compound & case & functional & remark & result \\
\hline
SiF$_{3}$CH$_{3}$* → CH$_{3}$* + SiF$_{3}$* on Mo(110) & - & optB88-vdW//rev-vdW-DF2 & the same calculation in rev-vdW-DF2 missed its lab check; the saddle is mainly another motion than the bond's breaking & activation energy from the adsorbed reactant 0.52 eV; transition-state energy relative to the gas-phase reactant 0.11 eV \\
decomposition of the MoBr adsorbate to Mo and Br adatoms on silicon-terminated tetragonal MoSi$_{2}$(112) & - & rev-vdW-DF2 & this method missed its lab check & activation energy from the adsorbed reactant 0.91 eV \\
on Ru(0001), the step Ru(cyclo-CCH$_{2}$CH$_{2}$CHCHCH$_{2}$CH$_{2}$CH)(CH$_{2}$CHCH$_{2}$)$_{2}$(a) → Ru(CH$_{2}$CHCH$_{2}$)$_{2}$(a) + cyclo-CCH$_{2}$CH$_{2}$CHCHCH$_{2}$CH$_{2}$CH(a) & - & rev-vdW-DF2 & this method missed its lab check; the barrier may be far too high, as the path may not begin at the reactant's lowest pose & activation energy from the adsorbed reactant 0.79 eV \\
dissociation of adsorbed RhCl(PF3)2 to adsorbed RhCl(PF3) and PF3 on the Rh(111) surface with C2H5 preadsorbed at a coverage of 5.1 nm⁻² & in-plane cell area 1.57 nm² & rev-vdW-DF2 & this method missed its lab check on clean surfaces' barriers & activation energy from the adsorbed reactant 0.19 eV; transition-state energy relative to the gas-phase reactant -1.65 eV; change in apparent activation energy relative to the clean surface, both measured from the gas phase 1.55 eV \\
the reaction Ir(cyclo[CH2CHCHCHCHCH])(MeCp)* → Ir(MeCp)* + cyclo[CH2CHCHCHCHCH]* on Ir(211) & - & rev-vdW-DF2 & this method missed its lab check; a pose with a barely broken bond is lower; an earlier saddle may be higher; the top lies below the separated reactants or products & activation energy from the adsorbed reactant -0.04 eV \\